Simulation summary

Calculations on silicon incorporated on the nitrogen sublattice (Si<sub>N</sub>) (next to 4 In and 2 Y) in In<sub>3</sub>YN<sub>4</sub> (No. 221) (site fraction 1/16) with LDA yield a substitutional energy of 4.7 eV.
With r2SCAN, we obtain for nitrogen incorporated on the oxygen sublattice (N<sub>O</sub>) (next to 1 Ge, 1 Si and 1 Ti) in SnGeTiSiO<sub>8</sub> (No. 44) (site fraction 1/24) (remark: doubtful: it includes the strain energy of another functional's geometry) a substitutional energy of 4.5 eV.
With PBE, we obtain for P substituting for Te (next to 3 Ag and 1 As) in AgCuAs2Te2 (Pmn21) (1 in 8) a substitutional energy of 0.4 eV.
With PET-MAD-S 1.6+D3(BJ) (machine-learned potential), we obtain for nitrogen incorporated on the sulfur sublattice (N<sub>S</sub>) in GeSSe (No. 156) (site fraction 1/9) a substitutional energy of 2.4 eV.
Calculations on lead incorporated on the gallium sublattice (Pb<sub>Ga</sub>) (site 4 of 4) in a sheet of Ga<sub>4</sub>Se<sub>3</sub>S (site fraction 1/16) with MACE-MPA-0 (machine-learned potential) yield a substitutional energy of 1.3 eV.
Calculations on arsenic incorporated on the germanium sublattice (As<sub>Ge</sub>) (site 4 of 5) in PbGe<sub>7</sub> (No. 25) (site fraction 1/28) with PBEsol yield a substitutional energy of 0.2 eV.
Calculations on cadmium incorporated on the indium sublattice (Cd<sub>In</sub>) in GaInS<sub>3</sub> (No. 155) (site fraction 1/6) with PW91 (remark: doubtful: it includes the strain energy of another functional's geometry) yield a substitutional energy of 1.2 eV.
Calculations on selenium incorporated on the bromine sublattice (Se<sub>Br</sub>) in AuBr (No. 70) (+2% (110) epitaxial strain, dopant fraction 1/16) with PET-OMat-S (machine-learned potential) yield a substitutional energy of 0.9 eV.
Calculations on antimony incorporated on the molybdenum sublattice (Sb<sub>Mo</sub>) (site 2 of 2) in MoW<sub>2</sub>N<sub>3</sub> (No. 156) (site fraction 1/8) with PBE (remark: doubtful) yield a substitutional energy of 2.6 eV.
Calculations on tin incorporated on the antimony sublattice (Sn<sub>Sb</sub>) in marcasite CrSb<sub>2</sub> (site fraction 1/16) with LDA (remark: not the ground state; doubtful: it includes the strain energy of another functional's geometry) yield a substitutional energy of 0.4 eV.
Calculations on phosphorus incorporated on the sulfur sublattice (P<sub>S</sub>) (site 3 of 3) in Sn<sub>2</sub>S<sub>3</sub>Se (No. 44) (site fraction 1/12) with r2SCAN yield a substitutional energy of 2.2 eV.
Calculations on lead incorporated on the antimony sublattice (Pb<sub>Sb</sub>) in Bi<sub>5</sub>Sb<sub>3</sub> (No. 160) (site fraction 1/12) with revTPSS (remark: doubtful: it includes the strain energy of another functional's geometry) yield a substitutional energy of 0.5 eV.